Simulation summary

[r²SCAN] zircon-type ZrSiO4, (Al_Si + Va_O) complex, charge +1: Bader charge of O (mean over 2 atoms 3.4 Å from the defect's centre) = -1.48 e, Bader charge of O (one atom 3.5 Å from the defect's centre) = -1.50 e, Bader charge of Zr (one atom 3.5 Å from the defect's centre) = 2.71 e, Bader charge of O (mean over 2 atoms 3.8 Å from the defect's centre) = -1.50 e, Bader charge of Si (one atom 4.0 Å from the defect's centre) = 3.18 e, Bader charge of Si (one atom 5.1 Å from the defect's centre) = 3.18 e